{"compound": "InAl3P2Sb2", "space_group": "P-4m2, no. 115", "method": "DFT-HSE06", "calculated minimum vertical band gap [eV]": 1.734, "hole effective mass (harmonic mean over directions) [m0]": 0.234, "G_Hill [GPa]": 36.95, "aggregate Young's modulus Y (VRH) [GPa]": 93.46, "c11 [GPa]": 123.2, "c12 [GPa]": 27.01}
{"compound": "RbScTe2", "space_group": "R-3m, no. 166", "method": "DFT-PBEsol", "bulk modulus B0 [GPa]": 33}
{"compound": "NaLiSrSe2", "space_group": "P3m1, no. 156", "method": "AFQMC", "cohesive energy Ec [eV atom⁻¹]": 3.626}
{"compound": "NbAu", "space_group": "Pmma", "system": "on the lattice of NbPt", "method": "DFT-r2SCAN", "remark": "without LO-TO splitting", "highest-frequency Γ mode without LO–TO splitting [cm-1]": 233}
{"compound": "Cd3GeN", "space_group": "Pm-3m, no. 221", "method": "PET-MAD-S 1.6 (machine-learned potential)", "bulk modulus B0 [GPa]": 83}
{"compound": "PbSi4C5", "space_group": "Imm2, no. 44", "method": "DFT-HSE06", "mean atomic volume [Å^3/atom]": 11.5}
{"compound": "stannite-type Cu2ZnGeTe4", "system": "uniaxial [100] strain of +1.5%, laterally clamped", "method": "HISS", "calculated Eg [eV]": 0.77}
{"compound": "NiPSe", "space_group": "Pmn21", "method": "optB86b-vdW", "electronic density of states near the Fermi level (within about 0.2 eV) [states/eV per atom]": 0.561}
{"compound": "ScZrN", "space_group": "P-6m2, no. 187", "method": "DFT-r2SCAN", "remark": "without LO-TO splitting", "highest-frequency Γ mode without LO–TO splitting [cm-1]": 540}
{"compound": "MgZn3Se2STe", "space_group": "Pm", "method": "DFT-r2SCAN", "mean atomic volume [Å^3/atom]": 24.2}
{"compound": "SrCoO6Br", "space_group": "P312", "system": "+1% uniaxial strain along [0001]", "method": "DFT-r2SCAN", "a [angstrom]": 4.866, "lattice constant c [angstrom]": 5.495, "density ρ [g/cm3]": 4.752, "avg. NN distance rNN [angstrom]": 1.901, "minimum distance from O to its nearest neighbors [angstrom]": 1.818, "largest O–ligand distance in the first coordination shell [angstrom]": 1.872}
{"compound": "HfZrZnIn", "space_group": "I4/mmm, no. 139", "method": "DFT-r2SCAN", "ΔEf [eV atom⁻¹]": -0.28}